First-principles data

GGA-PBE predicts that Ge3Si3N8 [P-6] (-0.75% biaxial strain in the (0001) plane) has an energy relative to the unstrained cell of 1.959 meV/atom and a mean in-plane stress, positive in tension of -3.451 GPa. RPBE predicts that rubidium aluminate [Fd-3m] (+2.4% (001) biaxial strain) has a calculated band gap of 3.29 eV. SCAN gives CdIn4As4S [R3m] (remark: doubtful: it includes the strain energy of another functional's geometry) a formation energy of -0.40 eV/atom. LDA gives ZrTiN2 [R-3m] (+2% (0001) biaxial strain, out-of-plane dimension fixed) a density of states within about 0.2 eV of the Fermi level of 0.402 states/eV per atom, an energy relative to the unstrained cell of 15.81 meV/atom and a mean in-plane stress, positive in tension of 12.02 GPa. PET-OMat-S (machine-learned potential) predicts that Ba2CuTe3 [P-6] (remark: without LO-TO splitting) has a highest zone-center phonon of 214 cm-1. GGA-PBEsol predicts that Bi2AlN3 [P-3m1] (external pressure of 3 GPa) (remark: without LO-TO splitting) has a highest zone-center phonon of 487 cm-1. PBE+D3 predicts that In4AlN5 [C2/m] (+2% (001) biaxial strain) has a hole mass (harmonic mean over directions) of 0.608 m_e. In the lab, C (Fd-3m) shows a smallest direct gap of 7.3 eV (diamond, Γ25'v to Γ15c). PBE+SOC predicts that C [Fd-3m] has a calculated smallest direct gap of 5.576 eV.